Calculated properties

DFT-LDA run on orthorhombic Ti₂CoNiSi₈ in No. 65, Sc substitutional on Ti, substitution level 1/4 (remark: doubtful: it includes the strain energy of another functional's geometry) finished: substitutional energy = 0.17 eV
DFT-LDA run on trigonal In₄TeSeS₂ in No. 156, Bi substitutional on Te, (0001) biaxial strain ε_∥ = -1.5% (ordered-cell indexing), 1 of 4 sublattice sites (remark: doubtful: the moment doesn't fit the electron count, so bands are partly filled on this k-mesh) finished: net spin magnetic moment per cell = 0.556 Bohr magnetons, maximum site-projected spin moment = 0.187 Bohr magnetons
GGA-PBEsol run on Ta₂C, (10-10) surface slab, thickness of about 8 Å, with substitution of the outermost Ta by V finished: E_vac − E_F = 3.42 eV
MACE-MPA-0+D3(BJ) (machine-learned potential) run on triclinic La₄ScIn₃O₁₂ in No. 2 finished: polycrystalline shear modulus in the Voigt-Reuss-Hill approximation = 64.67 GPa, polycrystalline Young's modulus (Hill) = 170.1 GPa, maximum zone-centre phonon frequency ω_max of the modelled cell = 602.1 cm^-1, mixing energy relative to LaInO₃ and LaScO₃ in the Pnma structure = 1.410 meV atom⁻¹
MACE-MPA-0 (machine-learned potential) run on monoclinic MgZnSi₂O₆ in No. 15 finished: ΔH_f = -2.69 eV/atom
vdW-DF-cx run on trigonal WVS₂Se₂ in No. 156 finished: density of states within about 0.4 eV of the Fermi energy = 0.326 states/eV per atom, spin polarization around the Fermi energy = -16.98 %, maximum site-projected spin moment = 0.685 Bohr magnetons
AM05 run on Fe3NiAs8 in P2/m (remark: doubtful: it includes the strain energy of another functional's geometry) finished: ΔH_f = -0.33 eV/atom
MACE-MPA-0 (machine-learned potential) run on orthorhombic TiNiGeSi in No. 31 finished: ΔH_f = -0.43 eV/atom
LDA (VWN) run on ε-TiH₂ in No. 139, (101) slab, 10.2 Å thick film finished: density of states within about 0.2 eV of the Fermi energy = 0.596 states/eV per atom
PBEsol+D3(BJ)+SOC run on β-GaSe in No. 194, nanosheet, 2 layers thick finished: electron affinity (EA) = 4.03 eV [experimental value: GaSe (phase not stated): electron affinity 3.35 eV]
r2SCAN+rVV10 run on HfTiO4 in P21, neutral Hf vacancy, 24-atom cell finished: computed widest DOS gap near the Fermi level E_F = 1.754 eV, computed energy separation between the highest filled and lowest empty states = 0.000 eV [experimental value: HfTiO4 (orthorhombic, Pbcn): optical gap 3.42 eV (film, annealed, indirect allowed transition, XPS Hf:Ti 0.38:0.62, optical absorption)]
GGA-PBE run on InAu2Bi in P-6m2 finished: density of states within about 0.4 eV of the Fermi energy = 0.374 states/eV per atom